We ran transition-state theory on r²SCAN+rVV10 on the reaction [C4H10O3P]* + Ru(tmm)(CO)3 → [C4H10O3P]Ru(tmm)(CO)2* + CO (Ru(tmm)(CO)3 = tricarbonyl(trimethylenemethane)ruthenium) at a full inhibitor layer of butylphosphonic acid (bound by BuPO3H2 + OH* → PC4H10O3* + H2O; 5.4 per nm²), less one molecule per cell, on amorphous Al2O3 surface with an OH density of 7.2 nm⁻² (1.11 nm² cell, gas at 10 Pa) (remark: not checked against measurements; one patch of a glass that a learned potential made; the reference layer relaxed to a lower form; the slab has a lower form; with estimated vibrations) and found that its log10 of the net turnover frequency in s⁻¹ at 150 °C, neglecting competing reactions is -15.3, its log10 of the net turnover frequency in s⁻¹ at 250 °C, neglecting competing reactions is -12.7 and its log10 of the net turnover frequency in s⁻¹ at 350 °C, neglecting competing reactions is -10.9.

When the reaction O-H* + Ru(EtCp)(NC4H4) → O-Ru(EtCp)* + pyrrole (Ru(EtCp)(NC4H4) = (ethylcyclopentadienyl)(pyrrolyl)ruthenium) on Cu2O(100) with a bridging OH density of 5.6 nm⁻², as a model of the native oxide on Cu (1.43 nm² cell, gas at 10 Pa) is calculated with transition-state theory on rev-vdW-DF2//r²SCAN+rVV10 (remark: this method missed its lab check on sticking probabilities; a higher saddle may lie on the way), the log10 of the net turnover frequency in s⁻¹ at 150 °C, neglecting competing reactions is -5.9, the log10 of the net turnover frequency in s⁻¹ at 250 °C, neglecting competing reactions is -5.1, the log10 of the net turnover frequency in s⁻¹ at 350 °C, neglecting competing reactions is -4.5 and the log10 of the net turnover frequency in s⁻¹ at 450 °C, neglecting competing reactions is -4.0.

When the reaction Mo(cht)(CO)3 → Mo(cht)(CO)2* + CO* (Mo(cht)(CO)3 = tricarbonyl(cycloheptatriene)molybdenum) at a full inhibitor layer of trimethoxy(propyl)silane (bound by Si(nPr)(OMe)3 → SiC5H13O2* + CH2O* + ½ H2; 2.0 per nm²), less one molecule per cell, on clean (110) surface of molybdenum (1.54 nm² cell, gas at 10 Pa) is calculated with transition-state theory on r²SCAN+rVV10 (remark: not checked against measurements; a spectator ligand has slipped on or left its metal; a structure isn't fully relaxed; an unconfirmed saddle; the inhibitors move aside, over an unknown barrier; with estimated vibrations), the log10 of the net turnover frequency in s⁻¹ at 150 °C, neglecting competing reactions is 4.2, the log10 of the net turnover frequency in s⁻¹ at 250 °C, neglecting competing reactions is 4.1 and the log10 of the net turnover frequency in s⁻¹ at 350 °C, neglecting competing reactions is 4.1.

We ran transition-state theory on HSE06-D3(BJ)//r²SCAN+rVV10 on the reaction O-H* + Ta(NMe2)5 → O-Ta(NMe2)4* + HNMe2 (Ta(NMe2)5 = pentakis(dimethylamido)tantalum) at a full inhibitor layer of acetic acid (bound by AcOH + OH* → C2H3O2* + H2O; 3.4 per nm²), less one molecule per cell, on amorphous SiO2 surface with an OH density of 4.1 nm⁻² (1.45 nm² cell, gas at 10 Pa) (remark: not checked against measurements; from a constrained structure, not a true saddle; one patch of a glass that a learned potential made; the slab has a lower form; with estimated vibrations) and found that its log10 of the net turnover frequency in s⁻¹ at 150 °C, neglecting competing reactions is -1.7, its log10 of the net turnover frequency in s⁻¹ at 250 °C, neglecting competing reactions is -2.2 and its log10 of the net turnover frequency in s⁻¹ at 350 °C, neglecting competing reactions is -2.5.

We ran transition-state theory on rev-vdW-DF2//r²SCAN+rVV10 on the reaction Mo(CO)6 → Mo(CO)5* + CO at a full inhibitor layer of butylamine (bound by BuNH2 → C4H11N*; 1.7 per nm²), less one molecule per cell, on a-Si3N4 with an areal density of 4.3 per nm² for NH2 and 4.3 per nm² for NH (1.16 nm² cell, gas at 10 Pa) (remark: not checked against measurements; its edge-sharing tetrahedra may be unusually reactive; one patch of a glass that a learned potential made; the slab has a lower form; with estimated vibrations) and found that its log10 of the net turnover frequency in s⁻¹ at 150 °C, neglecting competing reactions is -9.6, its log10 of the net turnover frequency in s⁻¹ at 250 °C, neglecting competing reactions is -7.8 and its log10 of the net turnover frequency in s⁻¹ at 350 °C, neglecting competing reactions is -6.6.

We ran transition-state theory on rev-vdW-DF2//r²SCAN+rVV10 on the reaction Hf(OiPr)4 → C12H27HfO4* + H* (by C-H scission, on the surface's metal atoms; Hf(OiPr)4 = tetraisopropoxohafnium) on bare TiN(100) (1.78 nm² cell, gas at 10 Pa) (remark: this method missed its lab check on sticking probabilities; assumes that the H is carried off) and found that its log10 of the net turnover frequency in s⁻¹ at 150 °C, neglecting competing reactions is -7.5, its log10 of the net turnover frequency in s⁻¹ at 250 °C, neglecting competing reactions is -3.7, its log10 of the net turnover frequency in s⁻¹ at 350 °C, neglecting competing reactions is -1.1 and its log10 of the net turnover frequency in s⁻¹ at 450 °C, neglecting competing reactions is 0.8.

When the reaction [C2H6N]* + Ru(tmm)(CO)3 → [C2H6N]Ru(tmm)(CO)2* + CO (Ru(tmm)(CO)3 = tricarbonyl(trimethylenemethane)ruthenium) at a full inhibitor layer of bis(dimethylamino)dimethylsilane (bound by SiMe2(NMe2)2 → SiC4H12N* + C2H6N*; 1.3 per nm²) on bare C54-TiSi2(001) (1.57 nm² cell, gas at 10 Pa) is calculated with transition-state theory on optB88-vdW//r²SCAN+rVV10 (remark: not checked against measurements; a higher saddle may lie on the way; from a constrained structure, not a true saddle; the constraint may raise the top; the slab has a lower form; the true top may be higher; with estimated vibrations), the log10 of the net turnover frequency in s⁻¹ at 150 °C, neglecting competing reactions is -31.1, the log10 of the net turnover frequency in s⁻¹ at 250 °C, neglecting competing reactions is -25.6 and the log10 of the net turnover frequency in s⁻¹ at 350 °C, neglecting competing reactions is -21.8.

We ran transition-state theory on HSE06-D3(BJ)//r²SCAN+rVV10 on the reaction O-H* + HfCl4 → O-HfCl3* + HCl at a full inhibitor layer of aniline (bound by aniline + OH* → C6H6N* + H2O; 2.7 per nm²) on a-MoO3 surface (4.1 OH nm⁻²) representing the native oxide of molybdenum (1.46 nm² cell, gas at 10 Pa) (remark: not checked against measurements; a structure isn't fully relaxed; from a constrained structure, not a true saddle; one patch of a glass that a learned potential made; with estimated vibrations) and found that its log10 of the net turnover frequency in s⁻¹ at 150 °C, neglecting competing reactions is 3.9, its log10 of the net turnover frequency in s⁻¹ at 250 °C, neglecting competing reactions is 4.1 and its log10 of the net turnover frequency in s⁻¹ at 350 °C, neglecting competing reactions is 3.9.

When the reaction C2H3O2* → CH3* + CO2 at a full inhibitor layer of acetic acid (bound by AcOH → C2H3O2* + ½ H2; 6.7 per nm²) on clean (111) surface of copper (1.48 nm² cell) is calculated with transition-state theory on r²SCAN+rVV10 (remark: this method missed its lab check on layers' densities and losses; a surface atom is also pulled from its site; faster ways of decomposing weren't searched; with estimated vibrations), the log10 of the net turnover frequency in s⁻¹ at 150 °C, neglecting competing reactions is -18.3, the log10 of the net turnover frequency in s⁻¹ at 250 °C, neglecting competing reactions is -12.3, the log10 of the net turnover frequency in s⁻¹ at 350 °C, neglecting competing reactions is -8.2 and the log10 of the net turnover frequency in s⁻¹ at 450 °C, neglecting competing reactions is -5.2.

We ran transition-state theory on r²SCAN+rVV10 on the reaction [C2H5O]* + Ru(EtCp)2 → EtCp* + [C2H5O]Ru(EtCp) (Ru(EtCp)2 = bis(ethylcyclopentadienyl)ruthenium) at a full inhibitor layer of ethanol (bound by EtOH + OH* → C2H5O* + H2O; 4.5 per nm²), less one molecule per cell, on hydroxylated m-ZrO2(-111) surface (4.5 bridging OH/nm²) (1.33 nm² cell, gas at 10 Pa) (remark: not checked against measurements; a higher saddle may lie on the way; from a constrained structure, not a true saddle; the constraint may raise the top; the separated products may be too high; with estimated vibrations) and found that its log10 of the net turnover frequency in s⁻¹ at 150 °C, neglecting competing reactions is -38.0, its log10 of the net turnover frequency in s⁻¹ at 250 °C, neglecting competing reactions is -31.1 and its log10 of the net turnover frequency in s⁻¹ at 350 °C, neglecting competing reactions is -26.4.

We ran transition-state theory on optB88-vdW//r²SCAN+rVV10 on the reaction HfCl4 → HfCl3* + Cl* at a full inhibitor layer of HCOOH (bound by HCOOH + OH* → CHO2* + H2O; 6.7 per nm²), less one molecule per cell, on amorphous HfO2 surface with an OH density of 6.7 nm⁻² (1.19 nm² cell, gas at 10 Pa) (remark: not checked against measurements; from a constrained structure, not a true saddle; one patch of a glass that a learned potential made; other bonds change too; the product can fall back, so it assumes a further step that takes 1 s; with estimated vibrations) and found that its log10 of the net turnover frequency in s⁻¹ at 150 °C, neglecting competing reactions is -0.7, its log10 of the net turnover frequency in s⁻¹ at 250 °C, neglecting competing reactions is -0.2 and its log10 of the net turnover frequency in s⁻¹ at 350 °C, neglecting competing reactions is -1.5.

When the reaction Mo(NtBu)2(NMe2)2 → Mo(NtBu)(NMe2)2* + NtBu* (Mo(NtBu)2(NMe2)2 = bis(tert-butylimido)bis(dimethylamido)molybdenum) at a full inhibitor layer of bis(dimethylamino)dimethylsilane (bound by SiMe2(NMe2)2 → SiC4H12N* + C2H6N*; 1.3 per nm²) on clean (110) surface of tungsten (1.48 nm² cell, gas at 10 Pa) is calculated with transition-state theory on rev-vdW-DF2//r²SCAN+rVV10 (remark: not checked against measurements; from a constrained structure, not a true saddle; the final products' energy is unknown; the inhibitors move aside, over an unknown barrier; with estimated vibrations), the log10 of the net turnover frequency in s⁻¹ at 150 °C, neglecting competing reactions is -60.5, the log10 of the net turnover frequency in s⁻¹ at 250 °C, neglecting competing reactions is -50.2 and the log10 of the net turnover frequency in s⁻¹ at 350 °C, neglecting competing reactions is -43.2.

We ran transition-state theory on optB88-vdW//r²SCAN+rVV10 on the reaction C2H3O2* + H2O → AcOH + OH* at a full inhibitor layer of acetic acid (bound by AcOH + OH* → C2H3O2* + H2O; 3.9 per nm²) on amorphous Ta2O5 surface with an OH density of 4.7 nm⁻² (1.27 nm² cell, gas at 10 Pa) (remark: r2SCAN+rVV10 missed its lab check on layers' densities and losses; includes a rearrangement of the surface; one patch of a glass that a learned potential made; the loss may only thin the layer; the reference surface relaxed to a lower form; the slab has a lower form) and found that its log10 of the net turnover frequency in s⁻¹ at 150 °C, neglecting competing reactions is -1.4, its log10 of the net turnover frequency in s⁻¹ at 250 °C, neglecting competing reactions is -0.1, its log10 of the net turnover frequency in s⁻¹ at 350 °C, neglecting competing reactions is 0.7 and its log10 of the net turnover frequency in s⁻¹ at 450 °C, neglecting competing reactions is 1.3.

When the reaction Hf(NEtMe)4 → C12H31HfN4* + H* (by C-H scission; Hf(NEtMe)4 = tetrakis(ethylmethylamido)hafnium) at a full inhibitor layer of bis(dimethylamino)dimethylsilane (bound by SiMe2(NMe2)2 → SiC6H17N2* + ½ H2; 1.9 per nm²) on clean (0001) surface of ruthenium (1.57 nm² cell, gas at 10 Pa) is calculated with transition-state theory on rev-vdW-DF2//r²SCAN+rVV10 (remark: not checked against measurements; assumes that the H is carried off; the inhibitors move aside, over an unknown barrier; with estimated vibrations), the log10 of the net turnover frequency in s⁻¹ at 150 °C, neglecting competing reactions is -13.3, the log10 of the net turnover frequency in s⁻¹ at 250 °C, neglecting competing reactions is -12.1 and the log10 of the net turnover frequency in s⁻¹ at 350 °C, neglecting competing reactions is -11.2.

When the reaction BuSH → SBu* + H* (by S-H scission, opening one of the surface's Si-Si bonds; BuSH = butanethiol) on Si(100)-(2×1), with one H on each dimer atom (1.18 nm² cell, gas at 10 Pa) is calculated with transition-state theory on r²SCAN+rVV10 (remark: this method missed its lab check on sticking probabilities), the log10 of the net turnover frequency in s⁻¹ at 150 °C, neglecting competing reactions is -13.2, the log10 of the net turnover frequency in s⁻¹ at 250 °C, neglecting competing reactions is -10.7, the log10 of the net turnover frequency in s⁻¹ at 350 °C, neglecting competing reactions is -9.0 and the log10 of the net turnover frequency in s⁻¹ at 450 °C, neglecting competing reactions is -8.1.

We ran transition-state theory on optB88-vdW//r²SCAN+rVV10 on the reaction C6H17N2Si* + H2O → SiMe2(NMe2)2 + OH* at a full inhibitor layer of bis(dimethylamino)dimethylsilane (bound by SiMe2(NMe2)2 → SiC6H17N2* + ½ H2; 0.7 per nm²) on clean (0001) surface of cobalt (1.47 nm² cell, gas at 10 Pa) (remark: r2SCAN+rVV10 missed its lab check on layers' densities and losses) and found that its log10 of the net turnover frequency in s⁻¹ at 150 °C, neglecting competing reactions is -5.8, its log10 of the net turnover frequency in s⁻¹ at 250 °C, neglecting competing reactions is -4.5, its log10 of the net turnover frequency in s⁻¹ at 350 °C, neglecting competing reactions is -3.7 and its log10 of the net turnover frequency in s⁻¹ at 450 °C, neglecting competing reactions is -3.0.